Compound & Symmetry & Case & Theory & Computed band gap [eV] & experimental value \\
\hline
La2 O9 Si3 & No. 176 & - & HSE06@PBE & 6.82 & - \\
Cl6 Sb1 Tl3 & No. 225 & external pressure of 6 GPa & GGA-PBE & 0.00 & - \\
Ca1 F4 Zn1 & No. 141 & - & HSE06@PBE & 6.61 & - \\
cubic perovskite barium metatitanate & - & - & GW (G0W0 from PBE) & 3.03 & band gap 3.41 eV (thermal gap from high-temperature equilibrium conductivity (above 600 C), conductivity minimum vs PO2) \\
BiSb3Se6 & - & sheet & LDA & 0.53 & - \\
cubic potassium metatantalate & - & uniaxially strained by -3% along [111] & HSE06@PBE & 3.76 & unstrained KTaO3 (perovskite, Pm-3m): band gap 3.5 eV \\
CrTi2VC4 & C2/m & +0.8% biaxial strain in the (100) plane & r²SCAN & 0.00 & - \\
ordered LiCa$_2$Zn$_{0.5}$Cd$_{0.5}$ & No. 166 & (0001) plane strained biaxially by -1.5% & GGA-PBEsol & 0.00 & - \\